First-principles data

Th3As4 (Pnma) by r2SCAN (remark: without scattering by electrons; metallic, and in good metals electrons carry most of the heat; the lattice part leaves out scattering by electrons, so may be too high) => r2SCAN phonon thermal conductivity in the a direction at 300 K from Boltzmann transport theory 1.15 W/m-K, lattice thermal cond. κ_latt ∥ b (T = 300 K, r2SCAN, Boltzmann eq.) 2.35 W/m-K, c-axis lattice thermal conductivity at 300 K from the Boltzmann transport equation with r2SCAN 1.13 W/m-K, Tr(κL)/3 of the isotopically pure material at 300 K (BTE, r2SCAN functional) 1.54 W/m-K, highest principal lattice thermal conductivity (LTC) at 300 K from an r2SCAN phonon BTE calculation 2.35 W/m-K [measured: Th3As4 (I-43d): thermal conductivity 5.44 W/(m K)]
Sc3SeS2 (P-3m1, #164) by r2SCAN => calculated density 4.15 g/cm³, signed distance to the hull of all other phases (positive above) 47 meV/atom, cohesive energy 5.43 eV per atom, total DOS at the Fermi energy 0.53 per eV per atom
Y4Cu2O7 (C2/m, #12), temperature: 300 by Boltzmann equation in PET-OMat, on a structure that the potential relaxed and DFT didn't => ratio of coherences' conductivity κC to total lattice thermal conductivity at 300 K (Boltzmann equation, machine-learned force field) 8.41 %, 4-phonon scattering normalised by total scattering for heat-transporting modes at 300 K (phonon Boltzmann equation, MLFF) 5.9 %, MFP below which phonons contribute 50% of κ_lat at 300 K (ML potential, BTE) 63.2 nm, κL along a at 300 K (MLIP, BTE) 5.25 W/m-K, lattice contribution to the thermal conductivity along b at 300 K (Boltzmann transport, ML interatomic potential) 5.02 W/m-K, lattice thermal conductivity along the c axis at 300 K (BTE, MLIP) 5.67 W/m-K
NaCa2Bi3 (P-62m, #189) by rev-vdW-DF2 => magnetic moment 0.0 μ_B/atom
baddeleyite TiO2(11-1) by r2SCAN => specific surface energy 1.0 J/m² [measured: TiO2 (rutile, P42/mnm): mean surface energy 2.2 J/m² (surface enthalpy)]
Ti4V4Fe15Si9 (F-43m, #216) by r2SCAN => average volume per atom 11 Å^3/atom
wurtzite ZnO (P63mc) by an optimally tuned hybrid (PBE-based) => tuned fraction of short-range exact exchange 26.9 %, Wannier function spread (tuning orbital) 0.98 Å²
GeSbS (Pnna, #52), temperature: 600, bands: hse06, carriers: electrons, doping: 19 by AMSET without the carriers' screening of phonons (r²SCAN's bands fitted to HSE06's, with spin-orbit coupling) => n-type Seebeck coefficient S (10¹⁹ cm⁻³, 600 K, AMSET) -358 uV/K, AMSET power factor at 600 K and optimal electron doping 5.9 μW/(cm K²), maximum n-type power factor along the best axis at 600 K (AMSET) 9.4 μW/(cm K²), best-to-worst-axis S²σ ratio at 600 K from AMSET, at the electron concentration that maximizes the best-axis S²σ 5.8, zT_max (n-type, 600 K, assumed κ_lat) 0.27
Ra2Sn (Fm-3m, #225) by r2SCAN => calculated density 5.85 g/cm³, signed distance to the hull of all other phases (positive above) 32 meV/atom, cohesive energy 2.66 eV per atom
CoNi2Si6(13-3) (C2/c, #15), NSP calculation by PBEsol => E_vac − EF 4.9 eV
Zn4MoO5 (P42/mmc, #131) by r²SCAN+U => magnetic moment 0.0 μ_B/atom
Lu2Sc2Hf3O12 (P-1, #2) by r2SCAN => modulus of elasticity in shear 83 GPa, Young's modulus E 217 GPa
ScZr4Si3 (I4/mcm, #140) by r2SCAN => calculated density 5.34 g/cm³, cohesive energy 5.91 eV per atom, total DOS at the Fermi energy 0.751 per eV per atom
HfIr6InB (F-43m), gap: HSE06 by Meep, on PBEsol => best focus (BF) difference between two pitches on the photomask 6.3 nm, contrast for dense lines and spaces on the mask 95.3 %
CaLaSiI3 (P-3m1, #164) by r2SCAN => average volume per atom 37 Å^3/atom
GaAl3N4 (P-43m), (331) surface by r2SCAN (remark: may be polar) => specific surface energy 3.0 J/m²